{"compound": "Ga2InB2N5", "space_group": "P1", "method": "r2SCAN", "remark": "doubtful", "hole conductivity effective mass (directional harmonic mean) [mₑ]": 1.175}
{"compound": "LaSiO3F", "space_group": "P-62m", "method": "r2SCAN", "remark": "doubtful", "hole conductivity effective mass (directional harmonic mean) [mₑ]": 2.636}